| Formula | Space group | Case | Method | Result |
|---|---|---|---|---|
| Nb5Cr4Al | P4/mmm | (101) surface, 12.2 Å film | r2SCAN | work function 3.97 eV |
| Ga3AlBAs5 | Imm2 | (100) surface, 7.7 Å film | HSE06 | calculated band gap 1.00 eV |